adsorbate-free Cu(111) surface, ordered monolayer of the carboxylic acid C3H6O2 (R-COOH → RCOO* + ½ H2, R = ethyl), Γ = 3.64 molecules nm⁻², 1/cell
functional: optB88-vdW on rev-vdW-DF2 geometries
remark: not checked against measurements; noisy by about 0.05 eV
bare-surface work function Φ0: 5.08 eV

adsorbate-free Mo(110) surface, ordered monolayer of the phosphonic acid C18H39O3P (R-PO(OH)2 → RPO3H* + ½ H2, R = octadecyl), Γ = 4.77 molecules nm⁻², 1/cell
functional: optB88-vdW on rev-vdW-DF2 geometries
remark: not checked against measurements; noisy by about 0.05 eV
bare-surface work function Φ0: 4.85 eV

adsorbate-free Ag(111) surface, ordered monolayer of the phosphonic acid C18H39O3P (R-PO(OH)2 → RPO3H* + ½ H2, R = octadecyl), Γ = 3.97 molecules nm⁻², 2/cell
functional: optB88-vdW on rev-vdW-DF2 geometries
remark: not checked against measurements; noisy by about 0.05 eV
bare-surface work function Φ0: 4.80 eV

bare Ir(111), ordered monolayer of the phosphonic acid C12H27O3P (R-PO(OH)2 → RPO3H* + ½ H2, R = dodecyl), 5.24 molecules per nm², 1 per cell
functional: r2SCAN+rVV10 on rev-vdW-DF2 geometries
remark: not checked against measurements
bare-surface work function Φ0: 5.64 eV

adsorbate-free Ru(0001) surface, ordered monolayer of the carboxylic acid C13H10O2 (R-COOH → RCOO* + ½ H2, R = biphenyl-4-yl), Γ = 3.17 molecules nm⁻², 1/cell
functional: optB88-vdW on rev-vdW-DF2 geometries
remark: not checked against measurements; noisy by about 0.05 eV
bare-surface work function Φ0: 5.32 eV

bare Au(111), ordered monolayer of the thiol C4H10S (R-SH → RS* + ½ H2, R = butyl), 3.92 molecules per nm², 2 per cell
functional: BEEF-vdW on rev-vdW-DF2 geometries
remark: not checked against measurements; without the herringbone reconstruction
bare-surface work function Φ0: 5.39 eV

adsorbate-free W(110) surface, ordered monolayer of the carboxylic acid C13H26O2 (R-COOH → RCOO* + ½ H2, R = dodecyl), Γ = 4.04 molecules nm⁻², 2/cell
functional: optB88-vdW on rev-vdW-DF2 geometries
remark: not checked against measurements; noisy by about 0.05 eV
bare-surface work function Φ0: 5.07 eV